Simulation summary

Crystal; Space group; Case; Method; Lattice thermal conductivity (a) [W/(m K)]; Lattice thermal conductivity (b) [W/(m K)]; Lattice thermal conductivity (c) [W/(m K)]
AlSiTe; R-3m, No. 166; for T = 300 K; r2SCAN+rVV10; 32; 32; 2.2